Simulation summary

Crystal	Symmetry	System	Theory	Remark	Magnetization M [μB per atom]	observed
TiRuO4	P2_1/c	under 2.5 GPa	PBE	-	0.09	-
K2B4MnO9	C2	-	r²SCAN	-	0.19	-
GdCo3B2	P6/mmm	-	r²SCAN	-	1.32	saturation moment per atom 1.15 μB
LiNiAl2	Fm-3m	using the LiIrAl2 cell parameters	SCAN	-	0.00	-
CoAgCu	Imm2	-	PBEsol	-	0.53	-
InCoAu2Sn2	Immm	-	r²SCAN	doubtful: it relaxed to a cell whose proportions differ from the given one's by over 8%	0.23	-
Nb4MnC2S4	P2/m	-	LDA	-	0.13	-
Ag6Ti2CrF18	P-3m1	-	PBE+U	-	0.07	-